{"compound": "unsupported (100) nanosheet comprising 6 cationic layers of orthorhombic Pbcn-ZrO2", "system": "indexed on a 5.0 × 5.6 × 5.2 Å cell, with 1 × (O replaced by NH) on each face per 29 Å² cell", "method": "HSE06 on r2SCAN+rVV10 geometries", "remark": "not checked against measurements; the Pbcn crystal isn't quite a minimum; the bare film is only metastable; it may have no barrier to the lower form; sensitive to the arrangement of H; only metastable", "change in ionisation energy from the bare film (from the bulk band edge, mean of both faces) [eV]": -1.18}